alpha-quartz SiO₂ (P3₂21), Oᵢ–C_Si center, charge -1, spin 1/2, about C1 symmetry, nucleus: O with 1 C at 1.32 Å and 1 Si at 1.84 Å, part of the defect, 2.17 Å from the atom with the most spin by HSE06 (remark: this charge is never the stable one) -> isotropic part of the ¹⁷O hyperfine tensor -32.7 MHz, anisotropic part b of the ¹⁷O hyperfine interaction (A∥ = a_iso + 2b) -28.3 MHz, e²qQ/h for ¹⁷O -10.0 MHz, asymmetry parameter of the electric-field-gradient (EFG) tensor 0.38, Voronoi spin population of the atom 0.146 electrons, site-projected net spin of s character (PAW sphere) 0.005 electrons
a-InGaZnO₄, O atom (neighbours In at 2.09 Å (which has 5 O), In at 2.11 Å (6 O), In at 2.12 Å (6 O); 2.71 Å from the defect) at interstitial H (charge -1; as H on metal; nearest metals Zn at 1.7 Å, In at 1.9 Å, Zn at 2.4 Å, In at 3.1 Å and Ga at 3.5 Å) by r²SCAN (remark: such values missed their lab check; a learned potential made the glass; usually not the lowest form at this charge) -> ¹⁷O quadrupole coupling constant (C_Q) 5.59 MHz, EFG tensor asymmetry 0.68